Relaxed structures from a DFT study of CH3CC adsorbed on Al/Cu-terminated η2-CuAl(001) (axes b < c < a)

They can include metastable forms and reference structures, such as a clean host or a free molecule. Learned potentials proposed many of the starting structures, and made any amorphous part.

A slab (Al60C3Cu55H3), relaxed in rev-vdW-DF2 with the first 80 atoms held:
121
Lattice="11.861 0 0 -5.7262 10.3872 0 0 0 30" pbc="T T F"
Al 3.222 1.439 6
Cu 5.719 1.651 6.026
Al -0.295 3.516 6
Cu 2.202 3.728 6.026
Al 8.048 5.594 6
Cu -1.315 5.806 6.026
Al 4.531 7.671 6
Cu 7.028 7.883 6.026
Al 1.013 9.749 6
Cu 3.511 9.961 6.026
Al 8.217 1.863 6.053
Al 4.699 3.94 6.053
Al 1.182 6.018 6.053
Al -2.335 8.095 6.053
Al 6.008 10.173 6.053
Cu 1.074 1.818 7.314
Cu 9.417 3.895 7.314
Cu 5.9 5.973 7.314
Cu 2.382 8.05 7.314
Cu -1.135 10.128 7.314
Cu 10.333 1.429 7.399
Cu 6.815 3.507 7.399
Cu 3.298 5.584 7.399
Cu -0.219 7.662 7.399
Cu -3.737 9.739 7.399
Al 5.745 1.694 8.638
Al 2.228 3.772 8.638
Al -1.29 5.849 8.638
Al 7.054 7.926 8.638
Al 3.536 10.004 8.638
Al 2.954 0.985 8.86
Al -0.563 3.063 8.86
Al 7.78 5.14 8.86
Al 4.263 7.217 8.86
Al 0.745 9.295 8.86
Al 0.163 0.276 9.083
Al 8.507 2.353 9.083
Al 4.989 4.431 9.083
Al 1.472 6.508 9.083
Al -2.046 8.586 9.083
Cu 7.436 0.541 10.321
Cu 3.919 2.618 10.321
Cu 0.401 4.696 10.321
Cu -3.116 6.773 10.321
Cu 5.227 8.851 10.321
Cu 4.834 0.152 10.406
Cu 1.317 2.229 10.406
Cu -2.201 4.307 10.406
Cu 6.143 6.384 10.406
Cu 2.625 8.462 10.406
Al 9.552 0.107 11.668
Cu 0.189 0.319 11.694
Al 2.686 0.531 11.72
Al 6.035 2.185 11.668
Cu 8.532 2.397 11.694
Al -0.832 2.608 11.72
Al 2.517 4.262 11.668
Cu 5.015 4.474 11.694
Al 7.512 4.686 11.72
Al -1 6.34 11.668
Cu 1.497 6.551 11.694
Al 3.995 6.763 11.72
Al -4.518 8.417 11.668
Cu -2.02 8.629 11.694
Al 0.477 8.841 11.72
Cu 7.404 0.486 12.982
Cu 3.886 2.564 12.982
Cu 0.369 4.641 12.982
Cu -3.148 6.718 12.982
Cu 5.195 8.796 12.982
Cu 4.802 0.097 13.067
Cu 1.284 2.175 13.067
Cu -2.233 4.252 13.067
Cu 6.111 6.33 13.067
Cu 2.593 8.407 13.067
Al 0.214 0.362 14.305
Al 8.557 2.44 14.305
Al 5.04 4.517 14.305
Al 1.523 6.595 14.305
Al -1.995 8.672 14.305
Al 5.783 1.765 14.542
Al 2.274 3.85 14.515
Al 3.583 10.082 14.521
Al -1.267 5.865 14.589
Al 7.065 7.947 14.599
Al 7.8 5.17 14.736
Al 4.244 7.286 14.742
Al 0.789 9.36 14.747
Al 2.982 1.042 14.753
Al -0.493 3.084 14.751
Cu -0.268 7.54 15.995
Cu -3.83 9.613 16.04
Cu 10.247 1.302 16.065
Cu 6.73 3.38 16.092
Cu 3.203 5.452 16.064
Cu -2.852 7.204 16.106
Cu 7.691 0.989 16.191
Cu 4.174 3.063 16.189
Cu 0.662 5.146 16.198
Cu 5.479 9.31 16.198
Al 0.579 0.979 17.143
Al 8.96 3.109 17.118
Al 5.402 5.21 17.096
Al 1.875 7.227 17.142
Al -1.652 9.251 17.139
Cu 4.332 7.393 17.247
Cu 3.043 1.122 17.264
Al 5.507 1.305 17.311
Cu -0.466 3.214 17.276
Al 1.995 3.379 17.3
Cu 7.834 5.299 17.255
Cu 0.814 9.45 17.262
Al 3.297 9.625 17.309
Al 6.789 7.71 17.543
Al -1.327 5.493 17.577
C -2.755 6.643 18.165
C -3.832 6.997 18.929
C 7.89 6.762 20.404
H 6.874 6.42 20.656
H -3.235 6.029 20.775
H -3.816 7.712 20.944

A slab (Al60C3Cu55H3), relaxed in rev-vdW-DF2 with the first 80 atoms held:
121
Lattice="11.861 0 0 -5.7262 10.3872 0 0 0 30" pbc="T T F"
Al 3.222 1.439 6
Cu 5.719 1.651 6.026
Al -0.295 3.516 6
Cu 2.202 3.728 6.026
Al 8.048 5.594 6
Cu -1.315 5.806 6.026
Al 4.531 7.671 6
Cu 7.028 7.883 6.026
Al 1.013 9.749 6
Cu 3.511 9.961 6.026
Al 8.217 1.863 6.053
Al 4.699 3.94 6.053
Al 1.182 6.018 6.053
Al -2.335 8.095 6.053
Al 6.008 10.173 6.053
Cu 1.074 1.818 7.314
Cu 9.417 3.895 7.314
Cu 5.9 5.973 7.314
Cu 2.382 8.05 7.314
Cu -1.135 10.128 7.314
Cu 10.333 1.429 7.399
Cu 6.815 3.507 7.399
Cu 3.298 5.584 7.399
Cu -0.219 7.662 7.399
Cu -3.737 9.739 7.399
Al 5.745 1.694 8.638
Al 2.228 3.772 8.638
Al -1.29 5.849 8.638
Al 7.054 7.926 8.638
Al 3.536 10.004 8.638
Al 2.954 0.985 8.86
Al -0.563 3.063 8.86
Al 7.78 5.14 8.86
Al 4.263 7.217 8.86
Al 0.745 9.295 8.86
Al 0.163 0.276 9.083
Al 8.507 2.353 9.083
Al 4.989 4.431 9.083
Al 1.472 6.508 9.083
Al -2.046 8.586 9.083
Cu 7.436 0.541 10.321
Cu 3.919 2.618 10.321
Cu 0.401 4.696 10.321
Cu -3.116 6.773 10.321
Cu 5.227 8.851 10.321
Cu 4.834 0.152 10.406
Cu 1.317 2.229 10.406
Cu -2.201 4.307 10.406
Cu 6.143 6.384 10.406
Cu 2.625 8.462 10.406
Al 9.552 0.107 11.668
Cu 0.189 0.319 11.694
Al 2.686 0.531 11.72
Al 6.035 2.185 11.668
Cu 8.532 2.397 11.694
Al -0.832 2.608 11.72
Al 2.517 4.262 11.668
Cu 5.015 4.474 11.694
Al 7.512 4.686 11.72
Al -1 6.34 11.668
Cu 1.497 6.551 11.694
Al 3.995 6.763 11.72
Al -4.518 8.417 11.668
Cu -2.02 8.629 11.694
Al 0.477 8.841 11.72
Cu 7.404 0.486 12.982
Cu 3.886 2.564 12.982
Cu 0.369 4.641 12.982
Cu -3.148 6.718 12.982
Cu 5.195 8.796 12.982
Cu 4.802 0.097 13.067
Cu 1.284 2.175 13.067
Cu -2.233 4.252 13.067
Cu 6.111 6.33 13.067
Cu 2.593 8.407 13.067
Al 0.214 0.362 14.305
Al 8.557 2.44 14.305
Al 5.04 4.517 14.305
Al 1.523 6.595 14.305
Al -1.995 8.672 14.305
Al 5.812 1.759 14.515
Al -1.245 5.917 14.53
Al 7.094 7.989 14.533
Al 3.581 10.075 14.538
Al 2.213 3.812 14.577
Al 2.994 0.989 14.712
Al 4.297 7.28 14.724
Al -0.565 3.133 14.765
Al 7.802 5.182 14.771
Al 0.775 9.341 14.758
Cu 4.14 3.005 16.006
Cu 3.241 5.466 15.964
Cu 10.275 1.299 16.091
Cu 6.681 3.38 16.122
Cu -0.311 7.519 16.075
Cu -3.826 9.598 16.067
Cu 7.702 0.985 16.184
Cu 0.701 5.132 16.232
Cu -2.887 7.189 16.194
Cu 5.495 9.295 16.18
Al 0.635 1.042 17.135
Al 8.937 3.073 17.113
Al 1.899 7.207 17.113
Al -1.632 9.303 17.114
Cu 3.052 1.145 17.202
Cu 4.342 7.362 17.211
Al 5.501 1.329 17.28
Cu -0.407 3.24 17.289
Cu 7.801 5.26 17.299
Al -1.53 5.452 17.301
Al 6.762 7.465 17.276
Cu 0.833 9.451 17.255
Al 3.311 9.609 17.301
Al 5.202 4.979 17.435
Al 2.176 3.522 17.564
C 3.49 4.176 18.927
C 4.482 4.512 19.604
H 6.348 4.196 20.571
C 5.437 4.806 20.673
H 5.742 5.864 20.656
H 4.979 4.589 21.65

A slab (Al60C3Cu55H3), relaxed in rev-vdW-DF2 with the first 80 atoms held:
121
Lattice="11.861 0 0 -5.7262 10.3872 0 0 0 30" pbc="T T F"
Al 3.222 1.439 6
Cu 5.719 1.651 6.026
Al -0.295 3.516 6
Cu 2.202 3.728 6.026
Al 8.048 5.594 6
Cu -1.315 5.806 6.026
Al 4.531 7.671 6
Cu 7.028 7.883 6.026
Al 1.013 9.749 6
Cu 3.511 9.961 6.026
Al 8.217 1.863 6.053
Al 4.699 3.94 6.053
Al 1.182 6.018 6.053
Al -2.335 8.095 6.053
Al 6.008 10.173 6.053
Cu 1.074 1.818 7.314
Cu 9.417 3.895 7.314
Cu 5.9 5.973 7.314
Cu 2.382 8.05 7.314
Cu -1.135 10.128 7.314
Cu 10.333 1.429 7.399
Cu 6.815 3.507 7.399
Cu 3.298 5.584 7.399
Cu -0.219 7.662 7.399
Cu -3.737 9.739 7.399
Al 5.745 1.694 8.638
Al 2.228 3.772 8.638
Al -1.29 5.849 8.638
Al 7.054 7.926 8.638
Al 3.536 10.004 8.638
Al 2.954 0.985 8.86
Al -0.563 3.063 8.86
Al 7.78 5.14 8.86
Al 4.263 7.217 8.86
Al 0.745 9.295 8.86
Al 0.163 0.276 9.083
Al 8.507 2.353 9.083
Al 4.989 4.431 9.083
Al 1.472 6.508 9.083
Al -2.046 8.586 9.083
Cu 7.436 0.541 10.321
Cu 3.919 2.618 10.321
Cu 0.401 4.696 10.321
Cu -3.116 6.773 10.321
Cu 5.227 8.851 10.321
Cu 4.834 0.152 10.406
Cu 1.317 2.229 10.406
Cu -2.201 4.307 10.406
Cu 6.143 6.384 10.406
Cu 2.625 8.462 10.406
Al 9.552 0.107 11.668
Cu 0.189 0.319 11.694
Al 2.686 0.531 11.72
Al 6.035 2.185 11.668
Cu 8.532 2.397 11.694
Al -0.832 2.608 11.72
Al 2.517 4.262 11.668
Cu 5.015 4.474 11.694
Al 7.512 4.686 11.72
Al -1 6.34 11.668
Cu 1.497 6.551 11.694
Al 3.995 6.763 11.72
Al -4.518 8.417 11.668
Cu -2.02 8.629 11.694
Al 0.477 8.841 11.72
Cu 7.404 0.486 12.982
Cu 3.886 2.564 12.982
Cu 0.369 4.641 12.982
Cu -3.148 6.718 12.982
Cu 5.195 8.796 12.982
Cu 4.802 0.097 13.067
Cu 1.284 2.175 13.067
Cu -2.233 4.252 13.067
Cu 6.111 6.33 13.067
Cu 2.593 8.407 13.067
Al 0.214 0.362 14.305
Al 8.557 2.44 14.305
Al 5.04 4.517 14.305
Al 1.523 6.595 14.305
Al -1.995 8.672 14.305
Al 2.269 3.841 14.531
Al -1.248 5.918 14.534
Al 7.094 7.997 14.534
Al 3.577 10.074 14.531
Al 5.757 1.715 14.598
Al 2.944 1.041 14.732
Al 7.817 5.202 14.743
Al 0.799 9.313 14.732
Al -0.538 3.115 14.76
Al 4.296 7.266 14.76
Cu 6.746 3.389 16.003
Cu 10.249 1.296 16.077
Cu 3.222 5.446 16.078
Cu -0.305 7.532 16.073
Cu -3.809 9.601 16.073
Cu 7.671 0.99 16.155
Cu 4.198 3.04 16.154
Cu 0.664 5.134 16.184
Cu -2.848 7.228 16.192
Cu 5.484 9.292 16.184
Al 0.6 1.001 17.11
Al 1.896 7.241 17.11
Al -1.584 9.368 17.126
Cu 3.065 1.156 17.222
Al 8.9 3.052 17.155
Al 5.41 5.111 17.156
Cu 7.874 5.298 17.245
Cu 0.842 9.475 17.223
Cu -0.472 3.218 17.267
Al 2.027 3.389 17.311
Al -1.522 5.457 17.302
Cu 4.355 7.372 17.267
Al 6.822 7.533 17.302
Al 3.298 9.644 17.311
Al 5.586 1.426 17.619
C 6.077 2.268 19.282
C 6.448 2.906 20.263
H 7.449 4.586 21.061
C 6.903 3.689 21.398
H 7.58 3.107 22.042
H 6.058 4.025 22.018

A slab (Al60C3Cu55H3), relaxed in rev-vdW-DF2 with the first 80 atoms held:
121
Lattice="11.861 0 0 -5.7262 10.3872 0 0 0 30" pbc="T T F"
Al 3.222 1.439 6
Cu 5.719 1.651 6.026
Al -0.295 3.516 6
Cu 2.202 3.728 6.026
Al 8.048 5.594 6
Cu -1.315 5.806 6.026
Al 4.531 7.671 6
Cu 7.028 7.883 6.026
Al 1.013 9.749 6
Cu 3.511 9.961 6.026
Al 8.217 1.863 6.053
Al 4.699 3.94 6.053
Al 1.182 6.018 6.053
Al -2.335 8.095 6.053
Al 6.008 10.173 6.053
Cu 1.074 1.818 7.314
Cu 9.417 3.895 7.314
Cu 5.9 5.973 7.314
Cu 2.382 8.05 7.314
Cu -1.135 10.128 7.314
Cu 10.333 1.429 7.399
Cu 6.815 3.507 7.399
Cu 3.298 5.584 7.399
Cu -0.219 7.662 7.399
Cu -3.737 9.739 7.399
Al 5.745 1.694 8.638
Al 2.228 3.772 8.638
Al -1.29 5.849 8.638
Al 7.054 7.926 8.638
Al 3.536 10.004 8.638
Al 2.954 0.985 8.86
Al -0.563 3.063 8.86
Al 7.78 5.14 8.86
Al 4.263 7.217 8.86
Al 0.745 9.295 8.86
Al 0.163 0.276 9.083
Al 8.507 2.353 9.083
Al 4.989 4.431 9.083
Al 1.472 6.508 9.083
Al -2.046 8.586 9.083
Cu 7.436 0.541 10.321
Cu 3.919 2.618 10.321
Cu 0.401 4.696 10.321
Cu -3.116 6.773 10.321
Cu 5.227 8.851 10.321
Cu 4.834 0.152 10.406
Cu 1.317 2.229 10.406
Cu -2.201 4.307 10.406
Cu 6.143 6.384 10.406
Cu 2.625 8.462 10.406
Al 9.552 0.107 11.668
Cu 0.189 0.319 11.694
Al 2.686 0.531 11.72
Al 6.035 2.185 11.668
Cu 8.532 2.397 11.694
Al -0.832 2.608 11.72
Al 2.517 4.262 11.668
Cu 5.015 4.474 11.694
Al 7.512 4.686 11.72
Al -1 6.34 11.668
Cu 1.497 6.551 11.694
Al 3.995 6.763 11.72
Al -4.518 8.417 11.668
Cu -2.02 8.629 11.694
Al 0.477 8.841 11.72
Cu 7.404 0.486 12.982
Cu 3.886 2.564 12.982
Cu 0.369 4.641 12.982
Cu -3.148 6.718 12.982
Cu 5.195 8.796 12.982
Cu 4.802 0.097 13.067
Cu 1.284 2.175 13.067
Cu -2.233 4.252 13.067
Cu 6.111 6.33 13.067
Cu 2.593 8.407 13.067
Al 0.214 0.362 14.305
Al 8.557 2.44 14.305
Al 5.04 4.517 14.305
Al 1.523 6.595 14.305
Al -1.995 8.672 14.305
Al 2.274 3.85 14.521
Al -1.252 5.92 14.542
Al 7.1 8.004 14.515
Al 5.756 1.714 14.599
Al 3.559 10.02 14.589
Al 2.935 1.054 14.741
Al -0.52 3.128 14.747
Al 0.765 9.326 14.738
Al 7.809 5.196 14.753
Al 4.333 7.239 14.751
Cu 10.284 1.308 15.993
Cu 6.722 3.381 16.04
Cu 7.701 0.972 16.106
Cu 3.211 5.457 16.065
Cu -0.305 7.535 16.093
Cu -3.833 9.607 16.064
Cu 4.169 3.078 16.198
Cu 0.655 5.144 16.191
Cu -2.861 7.217 16.189
Cu 5.488 9.3 16.198
Al 0.565 0.995 17.142
Al 8.899 3.015 17.142
Al 5.405 5.134 17.143
Al 1.925 7.264 17.119
Al -1.634 9.365 17.097
Cu 3.022 1.161 17.247
Cu -0.496 3.218 17.262
Al 1.987 3.392 17.309
Cu 7.869 5.276 17.264
Al -1.529 5.459 17.311
Cu 4.36 7.368 17.276
Al 6.821 7.533 17.3
Cu 0.797 9.454 17.258
Al 5.479 1.479 17.542
Al 3.497 9.647 17.575
C 7.798 0.411 18.165
C 6.715 0.756 18.926
C 6.569 0.505 20.398
H 5.55 0.168 20.642
H 1.571 10.15 20.763
H 6.729 1.448 20.949

A slab (Al60C3Cu55H3), relaxed in rev-vdW-DF2 with the first 80 atoms held:
121
Lattice="11.861 0 0 -5.7262 10.3872 0 0 0 30" pbc="T T F"
Al 3.222 1.439 6
Cu 5.719 1.651 6.026
Al -0.295 3.516 6
Cu 2.202 3.728 6.026
Al 8.048 5.594 6
Cu -1.315 5.806 6.026
Al 4.531 7.671 6
Cu 7.028 7.883 6.026
Al 1.013 9.749 6
Cu 3.511 9.961 6.026
Al 8.217 1.863 6.053
Al 4.699 3.94 6.053
Al 1.182 6.018 6.053
Al -2.335 8.095 6.053
Al 6.008 10.173 6.053
Cu 1.074 1.818 7.314
Cu 9.417 3.895 7.314
Cu 5.9 5.973 7.314
Cu 2.382 8.05 7.314
Cu -1.135 10.128 7.314
Cu 10.333 1.429 7.399
Cu 6.815 3.507 7.399
Cu 3.298 5.584 7.399
Cu -0.219 7.662 7.399
Cu -3.737 9.739 7.399
Al 5.745 1.694 8.638
Al 2.228 3.772 8.638
Al -1.29 5.849 8.638
Al 7.054 7.926 8.638
Al 3.536 10.004 8.638
Al 2.954 0.985 8.86
Al -0.563 3.063 8.86
Al 7.78 5.14 8.86
Al 4.263 7.217 8.86
Al 0.745 9.295 8.86
Al 0.163 0.276 9.083
Al 8.507 2.353 9.083
Al 4.989 4.431 9.083
Al 1.472 6.508 9.083
Al -2.046 8.586 9.083
Cu 7.436 0.541 10.321
Cu 3.919 2.618 10.321
Cu 0.401 4.696 10.321
Cu -3.116 6.773 10.321
Cu 5.227 8.851 10.321
Cu 4.834 0.152 10.406
Cu 1.317 2.229 10.406
Cu -2.201 4.307 10.406
Cu 6.143 6.384 10.406
Cu 2.625 8.462 10.406
Al 9.552 0.107 11.668
Cu 0.189 0.319 11.694
Al 2.686 0.531 11.72
Al 6.035 2.185 11.668
Cu 8.532 2.397 11.694
Al -0.832 2.608 11.72
Al 2.517 4.262 11.668
Cu 5.015 4.474 11.694
Al 7.512 4.686 11.72
Al -1 6.34 11.668
Cu 1.497 6.551 11.694
Al 3.995 6.763 11.72
Al -4.518 8.417 11.668
Cu -2.02 8.629 11.694
Al 0.477 8.841 11.72
Cu 7.404 0.486 12.982
Cu 3.886 2.564 12.982
Cu 0.369 4.641 12.982
Cu -3.148 6.718 12.982
Cu 5.195 8.796 12.982
Cu 4.802 0.097 13.067
Cu 1.284 2.175 13.067
Cu -2.233 4.252 13.067
Cu 6.111 6.33 13.067
Cu 2.593 8.407 13.067
Al 0.214 0.362 14.305
Al 8.557 2.44 14.305
Al 5.04 4.517 14.305
Al 1.523 6.595 14.305
Al -1.995 8.672 14.305
Al 5.763 1.762 14.516
Al 2.293 3.839 14.516
Al 7.088 8.004 14.53
Al 3.595 10.059 14.52
Al -1.288 5.858 14.6
Al 7.774 5.193 14.744
Al 0.775 9.341 14.737
Al 2.979 1.031 14.753
Al -0.528 3.105 14.778
Al 4.283 7.266 14.755
Cu 6.756 3.332 16.039
Cu -0.274 7.545 16.041
Cu 7.647 0.878 16.07
Cu 10.226 1.299 16.058
Cu 0.648 5.127 16.102
Cu 3.243 5.428 16.088
Cu -3.825 9.612 16.082
Cu 4.177 3.056 16.198
Cu -2.841 7.217 16.153
Cu 5.505 9.28 16.199
Al 0.533 1.029 17.14
Al 5.518 5.114 17.11
Al 1.926 7.202 17.129
Al -1.634 9.305 17.142
Cu 8.114 5.155 17.218
Cu 3.008 1.163 17.265
Al 5.522 1.315 17.319
Cu -0.627 3.306 17.286
Al 1.936 3.41 17.294
Cu 4.419 7.332 17.262
Al 6.898 7.466 17.307
Cu 0.836 9.422 17.273
Al 3.33 9.601 17.314
Al 8.618 2.558 17.512
Al -1.3 5.894 17.576
C 9.471 4.051 18.351
C -1.379 4.638 19.069
C -0.799 4.238 20.384
H 0.276 4.463 20.444
H -0.964 3.166 20.59
H -1.296 4.816 21.183
